Simulation summary

formula, system, method, result
second transition state in the aqueous cleavage of the Ge-Ge bond of GeH2(GeH3)-GeH3 (a cluster model of germanium) by H3PO4, "3 further explicit waters, etchant at 1 mol/L, direct path with no adduct; at this point: H transfer", ωB97M-V/SMD//B3LYP-D4, net atomic charge of the germanium centre from intrinsic atomic orbitals 0.69 e; charge of the departing Ge atom in the intrinsic atomic orbital basis -0.18 e
second intermediate in the aqueous cleavage of the Ge-H bond of Ge(SiH3)(OH)2-H (a cluster model of SiGe) by OH⁻, "3 further explicit waters, etchant at 1 mol/L, associative path; at this point: with the bond broken and a new group on the center", ωB97M-V/SMD//B3LYP-D4, net atomic charge of the germanium centre from intrinsic atomic orbitals 1.29 e; charge of the departing H atom in the intrinsic atomic orbital basis -0.54 e
second transition state in the aqueous cleavage of the Ge-Si bond of GeH2(SiH3)-SiH3 (a cluster model of SiGe) by OH⁻ with N(CH3)4⁺, "3 further explicit waters, etchant at 1 mol/L, its parts already together, direct path with no adduct; at this point: H transfer", ωB97M-V/SMD//B3LYP-D4, net atomic charge of the germanium centre from intrinsic atomic orbitals 0.62 e; charge of the departing Si atom in the intrinsic atomic orbital basis 0.02 e
third TS in the Ge-Si bond-breaking reaction between OH⁻(aq) and the SiGe model cluster Ge(SiH3)(OH)2-SiH3, "3 further explicit waters, etchant at 1 mol/L, associative path; at this point: H transfer", ωB97M-V/SMD//B3LYP-D4, net atomic charge of the germanium centre from intrinsic atomic orbitals 1.29 e; charge of the departing Si atom in the intrinsic atomic orbital basis -0.01 e